DFT results

DFT-r2SCAN predicts that Zr2HfN3 (space group I4/mmm, tetragonal) (remark: doubtful: it includes the strain energy of another functional's geometry) has a formation energy of -1.99 eV per atom.
DFT-PBE gives Li3AgCl3Br (space group I4mm) (+2% uniaxial strain along [110]) a mean atomic volume of 20.4 Å³/atom.